First-principles data

DFT-r2SCAN predicts that a (0 0 1)-oriented surface of orthorhombic Cu2Y (Imma) (terminated by 2 Cu over Y) has a work function of 3.95 eV.
DFT-r2SCAN predicts that the (001) surface of YPt5Al2 (I4/mmm) (ending in YPt over 2 Pt) has a work function of 4.06 eV.
DFT-r2SCAN predicts that the (10-10) surface of BaNi9P5 (P63/mmc) (ending in half a plane of P over 2 Ni) has a work function of 3.36 eV.
DFT-r2SCAN gives the (10-11) surface of CaYPd4In2 (P-6m2) (ending in half a plane of In over Y) a work function of 3.24 eV.